DFT results

r²SCAN predicts that Mo$_{2}$Ga$_{2}$C (#194) has an enthalpy of formation of -0.15 eV/atom. r²SCAN+rVV10 gives GdOCl (R-3m) a volume of 19.9 Å³ per atom.